First-principles data

We ran r²SCAN on CsS3V2 in Cmcm (remark: With all its spins parallel, the crystal lies 57 meV per spin above this order in r2SCAN+rVV10, which is far less than in the model. So its spins don't follow the model, and none of these values can be relied on) and found that its mean combined spin moment of each V atom and the polarization it induces is 0.99 Bohr magnetons. We ran r2SCAN+U+rVV10 on Fe2TcCl8 in C2/m and found that its mean combined spin moment of each Fe atom and the polarization it induces is 4 Bohr magnetons and its mean combined spin moment of each Tc atom and the polarization it induces is 3 Bohr magnetons.